DFT results

* GdMnNiB6 [Imm2]: r²SCAN shear elastic modulus 150.3 GPa
* thorium ruthenium carbide ThRu3C [Pm-3m]: r²SCAN shear elastic modulus 111 GPa, Young's modulus 288 GPa
* Tm3CuGeS7 [P6_3], no spin: r²SCAN shear elastic modulus 34.9 GPa, Young's modulus 89.5 GPa
* O3-NaRhO2 [R-3m]: r²SCAN shear elastic modulus 76 GPa, Young's modulus 192 GPa
* molybdenum manganese boride MoMn2B [Cmcm]: r²SCAN shear elastic modulus 132.1 GPa, Young's modulus 318 GPa
* Nb12AlGe2Te [Fm-3]: GGA-PBEsol shear elastic modulus 68 GPa, Young's modulus 181 GPa
* YZnAsO [R-3m]: r²SCAN shear elastic modulus 54 GPa, Young's modulus 138 GPa
* lithium molybdenum oxide Li2MoO4 [Pmn2_1]: r2SCAN+rVV10 shear elastic modulus 15.8 GPa, Young's modulus 40.8 GPa